Calculated properties

Formula & Symmetry & System & Method & Remark & Result \\
\hline
hydroxylated h-La$_{2}$O$_{3}$(0001) slab carrying 10.0 OH groups per nm² & - & loss peak (mostly the O-H stretch of OH bonded to three La) in the infrared difference spectrum (after less before, reacting groups only, field normal to the surface, 20 cm-1 line width) of the step O-H* + HfCl4 → O-HfCl3* + HCl, 1.2 nm² cell & r2SCAN+rVV10 & not checked against measurements; one of several forms of this termination; the product may have lower forms & integrated IR intensity of a single line as high as the loss peak, per cell 12 km/mol \\
SiCl4 adsorbed on Ru/Si-terminated CsCl-type RuSi(110) precovered with 3.1 PF3 per nm² & - & 0.97 nm² cell & rev-vdW-DF2 & - & net QTAIM charge on the adsorbate 0.01 e; adsorption-induced work function change 0.00 eV; highest-frequency harmonic mode of the adsorbate 589 cm^-1 \\
boundary diffusion of Mn in hcp Ru along the (10-11)[1-210] symmetric tilt boundary & - & - & RPBE & the same calculation in r2SCAN missed its lab check & ΔE$_{sub}$ of Mn relative to the most stable Mn state there 0.00 eV; energy of the Mn–vacancy complex on Ru sites above the most stable Mn configuration there 1.85 eV; relative stability of the Mn interstitial/interstitialcy (energy above the lowest-energy Mn state there) 3.62 eV \\
SiH$_{2}$I$_{2}$ + GeH$_{2}$ → GeH$_{3}$SiHI$_{2}$ (insertion, gas phase) & - & - & r2SCAN-D4//ωB97X-D3(BJ) & - & molar reaction enthalpy Δ$_{r}$H at T = 298 K -199.6 kJ mol⁻¹ \\
thermal ALD of ZrAl3 on Al-terminated D023-ZrAl3(110) from ZrI4, then Al(CH3CH(CH2)CH3)3 & - & doses: 10 Pa for 2 s then 100 Pa for 10 s, with 5 s purges & a mean-field microkinetic model on optB88-vdW//rev-vdW-DF2 (worse than guessing on published processes) & this model missed its lab check; the cycles deposit an excess of the co-reactant's metal, off the film's composition; the co-reactant alone keeps depositing its own metal & net Al gain per ALD cycle at a substrate temperature of 200 °C 15000 atoms/nm²; net Zr gain per ALD cycle at a substrate temperature of 200 °C 3.7 atoms/nm² \\
symmetric Σ5 [001] tilt grain boundary on the (210) plane of CsCl-type RuAl containing W in place of Al & - & 2.51 solute atoms per nm² & LAK + Landauer transport & the same calculation in r2SCAN missed its lab check on pure metals' clean boundaries; the solute hardly binds there; the solute's site lies off the boundary plane; may not be converged & increase in resistance-area product over the clean boundary 0.63 fΩ m²; specific resistance 2.58 fΩ m²; average reflection probability R 77.4 %; area-normalized Landauer conductance 0.3005 ×10¹⁵ S/m² \\
reaction Ni(tmeda)Cl2* → Ni(tmeda)Cl* + Cl* on Ni/Si-terminated NiSi(111) precovered with 2.6 H per nm² & - & 1.54 nm² cell, tmeda: tetramethylethylenediamine & harmonic transition-state theory on rev-vdW-DF2 & this method missed its lab check on clean surfaces' barriers; an adsorbed state may be short-lived; may be too fast, as any rise to the separated fragments isn't counted & log10 k$_{f}$(200 °C) in s⁻¹ 10.8; log10 k$_{f}$(300 °C) in s⁻¹ 11.1; log10 k$_{f}$(400 °C) in s⁻¹ 11.3 \\
amorphous In-Ga-Zn oxide (In:Ga:Zn = 1:1:4) & - & O atom (bonded to 1 In and 3 Zn; 3.45 Å from the defect) at an O vacancy holding one H (charge -1; as H on metal; the missing O was bonded to 1 In and 2 Zn; nearest metals Zn at 1.6 Å, Zn at 1.8 Å, In at 1.8 Å, Zn at 2.8 Å and In at 2.9 Å) & HSE06 on r2SCAN geometries & such values missed their lab check; a learned potential made the glass; metals trap two of the electrons, and in HSE06 such forms are almost never as stable as charge +1; the sign means little, as η is near 1 & ¹⁷O quadrupole coupling C_Q (eQV_zz/h) -2.66 MHz \\
splitting of surface-bound SiCl$_{4}$ into adsorbed SiCl$_{3}$ and one chlorine adatom on the silicon-terminated (112) face of tetragonal WSi$_{2}$ precovered with 2.4 oxygen atoms per square nanometer & - & 1.24 nm² cell & harmonic transition-state theory on RPBE//rev-vdW-DF2 & the layer has a lower arrangement that the search missed; counts from the reactant's rearranged layer; the top may be too high, as its layer is in a higher form than the reactant's & decadic logarithm of the reactive sticking coefficient at 300 °C in the absence of blocking by the layer -15.4 \\
cation–anion codoped Pca2₁ Hf$_{0.5}$Zr$_{0.5}$O$_{2}$ (Y on 12.5% of cation sites, F on 6.25% of anion sites) & - & stress-free, one quasi-random Hf14Zr14Y4O60F4 cell & r2SCAN+rVV10 & - & mean strain-clamped static permittivity, electronic plus ionic 21.8; κ along the long axis a (static, fixed strain) 19.0; b-axis static k value at fixed strain 22.6; static dielectric constant along the polar c axis at fixed strain 23.9 \\
gas-phase ion-pair formation e⁻ + ZnH(NMe2) → ZnH⁻ + NMe2⁺ (rearranged) + e⁻ & - & - & PBE0-D3(BJ)//ωB97X-D3(BJ) & not checked against measurements & 0 K thermochemical threshold energy 7.92 eV \\
monoclinic HfO2 & P21/c & vacancy of Hf next to interstitial H, net spin 1 μB at charge -2 and 0 μB at charge -3 & DD-r2SCAN & one charge is never the lowest (negative U); such values missed their lab check & free-to-bound emission linewidth at 0 K (electron capture in charge state -2) 0.59 eV \\
(10-10) face of AlN with one F adsorbed on each topmost Al site and one H on each topmost N site & - & etch step *Al + *NH2 + HCl(g) → *Al-Cl + NH3(g) (HCl turning NH2 into NH3; once the site has reacted with 1 HCl), 0.93 nm² cell & r2SCAN+rVV10 & the saddle covers only a later part of the step & ZPE correction to the activation energy from the adsorbed state -0.04 eV; zero-point vibrational energy (ZPVE) contribution to the transition state energy relative to isolated reactants 0.00 eV \\
gaseous BaF2 & - & name: barium difluoride & binary-encounter-Bethe (BEB) theory on G0W0 levels//ωB97X-D3(BJ) & not checked against measurements; too low, as an outer core shell is left out & total ionization cross section at an incident electron energy of 100 eV 6.38 Å²; total ionization cross section at an incident electron energy of 200 eV 5.45 Å²; total ionization cross section at an incident electron energy of 500 eV 3.43 Å²; total ionization cross section at an incident electron energy of 1000 eV 2.14 Å² \\
alpha-quartz O$_{2}$Si & - & phosphorus dopant on a silicon site complexed with a phosphorus dopant on a silicon site ($\mathrm{P_{Si}}$–$\mathrm{P_{Si}}$), net spin 0 μB at charge +2 and 1 μB at charge +1 & HISS & one charge is never the lowest (negative U); the pair isn't bound at some charges; one vibration describes it poorly; such barriers missed their lab check, and real ones can be far lower & hole capture barrier E$_{b}$ (classical, CCD, initial charge state q = +1) 0.27 eV \\
initially bare tetragonal SrTiO3(001), TiO2-ended, after replacing 2.5 O per nm² by 2 F each & - & removal of one surface atom as TiF4(g), 1.21 nm² cell & HSE06//r2SCAN+rVV10 & not checked against measurements; an upper bound & energy cost of removal at the easiest site found, with any ligands abstracted from the surface 4.63 eV \\